Simulation summary

K2TlAc3Se6 [P-3m1] by DFT-r2SCAN -> electronic permittivity by r2SCAN 5.12
Br₆CuLiTi [P1] by DFT-r2SCAN -> electronic permittivity by r2SCAN 6.54
K2Se2 [P-62m] by DFT-r2SCAN -> electronic permittivity by r2SCAN 3.34
Au₃CuS₂ [C2/m] by DFT-r2SCAN -> electronic permittivity by r2SCAN 11.16